Computed values

r2SCAN gives a defect pair of a substitutional Zn impurity and an interstitial H atom in diamond cubic Si (charge 0, C1 but nearly Cs symmetry) a H–Si bond length at the defect (64-site supercell, single k-point) of 1.497 Å and a total spin magnetic moment of 1 Bohr magnetons.
HSE06 at r²SCAN's lattice predicts that a defect pair of a Si antisite on the N site and an interstitial H atom in beta-Si$_{3}$N$_{4}$ (charge 0, C1 but nearly Cs symmetry) has a H-Si bond distance at the defect site of 1.479 Å.
HSE06 at r²SCAN's lattice gives a defect pair of a substitutional S impurity at the C site and an interstitial H atom in 4H-SiC (4H polytype, charge +1, Cs symmetry) a length of the shortest H–Si bond at the defect center of 1.504 Å.
r2SCAN gives a defect pair of a substitutional F impurity at the O site and an interstitial H atom in low quartz (SiO$_{2}$) (charge 0, C1 symmetry) a H-Si bond distance at the defect site of 1.439 Å, a F-Si bond distance at the defect site of 1.582 Å and a total spin magnetic moment of 0 Bohr magnetons.
RPBE at r²SCAN's lattice gives a defect pair of an O vacancy and an interstitial H atom in Si$_{2}$N$_{2}$O (space group Cmc2$_{1}$, no. 36) (charge -1, C1 symmetry) a H-Si bond distance at the defect site of 1.550 Å.
RPBE at r²SCAN's lattice predicts that an interstitial H atom in zinc-blende Si$_{0.5}$Ge$_{0.5}$ (space group F$\bar{4}$3m, no. 216) (an ordered alloy, charge -1, C3v symmetry) has a H–Si bond length at the defect (64-site supercell, single k-point) of 1.615 Å.